{"formula": "monoclinic ordered Hf0.25Ti0.25Zr0.5SiO4", "sg": "C2", "xc": "HSEsol", "remark": "doubtful: it includes the strain energy of another functional's geometry", "ΔE_mix vs. I-4 HfZrSi2O8 and I-4 TiZrSi2O8 [meV atom⁻¹]": 4.304}